DFT results

| formula | space group | system | method | result |
|---|---|---|---|---|
| hexagonal HCoOCl(11-20) surface | P6<sub>3</sub>mc | 6.6 Å film | HSE06 | film thickness (nucleus to nucleus) 6.166 Å; shortest nearest-neighbor distance 0.963 Å |
| SrInN | - | (100)-oriented slab, about 10 Å thick (on the ordered crystal's own axes), with Li for the outermost In | r²SCAN | density of states within about 0.2 eV of the Fermi energy 0.621 states/eV per atom |